Calculated properties

We ran PBEsol ΔSCF on r2SCAN+rVV10 geometries on a surface Ta atom (bonded to 10 Ta, and to Al of the adsorbate; level with the adsorbate-free surface's top heavy atom; one of 2 alike) beside the adsorbed product of the step AlMe2* → AlMe* + Me* (earlier: AlMe3 monomer dissociates at its bond to Me) on uncovered (110) face of tantalum (coverage 0.81 per nm²) (remark: its lab check passed, but had no case like this; the product may have lower forms) and found that its Ta 4f7/2 core-level binding energy (CLBE, Fermi-level reference, aligned to one measured peak) is 21.66 eV and its Ta 4f7/2 relative binding energy (substrate line set to zero) is 0.10 eV.